First-principles data

We ran HSE06 on r²SCAN geometries on an O atom (bonded to 1 In and 2 Ga; 3.02 Å from the defect) at an O vacancy holding one H (charge -1; as H on metal; the missing O was bonded to 1 In and 2 Ga; nearest metals Ga at 1.3 Å, Ga at 2.0 Å, In at 2.2 Å, Ga at 3.5 Å and Ga at 3.6 Å) in In-Ga-O in the amorphous phase (In:Ga at. ratio 1:5) (remark: such values missed their lab check; a learned potential made the glass; metals trap two of the electrons, and in HSE06 such forms are almost never as stable as charge +1) and found that its NQCC C_Q for ¹⁷O is 3.91 MHz.

We ran ωB97M-V//ωB97X-D3(BJ) on gaseous MnCp(CO)2(PH3)⁻ (in loosely held pieces, anion of: dicarbonyl(cyclopentadienyl)(phosphine)manganese) and found that its 2S+1 (ground state) is 2.